Within GGA-PBEsol, antisite disorder in Al3V (I4/mmm) (D022 structure, long-range order parameter 0.00, where 1 is ordered and 0 random, begun with parallel moments) (remark: a cell changed shape, which a film might not allow) is found to have an approximate percentage of the projected density of states at EF on Al atoms of 14 % and an approximate percentage of the projected density of states at EF on V atoms of 86 %.
Randomly distributed Ti_Mo substitutional defects in molybdenum (Im-3m) (12.0 defects per 100 lattice sites) was studied in r2SCAN on PBEsol geometries, where its approximate percentage of the projected density of states at EF on Mo atoms equals 87 % and its approximate percentage of the projected density of states at EF on Ti atoms equals 13 %.